First-principles data

- zircon-type ZrSiO4, Sn_{Si} center: DD-RSH-CAM (remark: this charge state isn't settled) distance between Sn and its nearest neighbor O in the +4 charge state 1.88 Å, displacement of Sn from the lattice site in charge state +4 1.77 Å, distance between Sn and its nearest neighbor O in the 0 charge state 1.88 Å, displacement of Sn from the lattice site in charge state 0 0.00 Å, distance between Sn and its nearest neighbor O in the -2 charge state 2.04 Å, displacement of Sn from the lattice site in charge state -2 0.59 Å